{"formula": "Br2 Cl1 Cs3 I3 K3", "sg": "Cm", "xc": "GGA-PBEsol", "volume [Å3/atom]": 43.6}
{"formula": "As1 B2 Sb1", "sg": "R3m", "xc": "SG4", "volume [Å3/atom]": 15.6}
{"formula": "Al4 Ir5 Li1", "sg": "P4/mmm", "case": "on the lattice of Ir5ZnAl4", "xc": "LDA", "DOS within ~0.2 eV of EF [states/eV per atom]": 0.291}
{"formula": "Ir1 Nb5", "sg": "Cmmm", "xc": "GGA-PBEsol", "calculated energy gap [eV]": 0.00}
{"formula": "Ge2 Pb1 Si1", "sg": "C2/m", "xc": "HSE", "volume [Å3/atom]": 26.0}
{"formula": "Ge1 Si1 Sn2", "sg": "C2", "xc": "HSE", "remark": "doubtful", "calculated energy gap [eV]": 0.56}
{"formula": "Ga1 Mg4 Zn3", "sg": "P4/mmm", "xc": "SevenNet-l3i5 (machine-learned potential)", "volume [Å3/atom]": 18.4}
{"formula": "Co1 Te1", "sg": "P6₃/mmc", "xc": "HSE", "DOS within ~0.2 eV of EF [states/eV per atom]": 0.313, "average electron speed at the Fermi level [10⁵ m/s]": 5.564}
{"formula": "BaMg4Ge2Si", "sg": "P4/mmm", "xc": "r2SCAN+SOC", "volume [Å3/atom]": 23.3}
{"formula": "wurtzite BeSe", "xc": "r²SCAN", "orientation-averaged phonon thermal conductivity at 300 K [W/(m K)]": 82.78, "basal-plane (⊥ c) lattice thermal conductivity at T = 300 K [W/(m K)]": 83.45, "c-axis lattice thermal conductivity at 300 K [W/(m K)]": 81.45, "direction-averaged lattice contribution to the thermal conductivity at 300 K with every element isotopically pure [W/(m K)]": 192.0}
{"formula": "Ru3 Ti1", "sg": "Pm3̄m", "xc": "HSE", "volume [Å3/atom]": 13.8}
{"formula": "InCu", "sg": "P63/mmc", "case": "at 5 GPa", "xc": "GGA-PBEsol", "lowest optical phonon frequency at Γ (imaginary shown as negative) [cm⁻¹]": 117.5}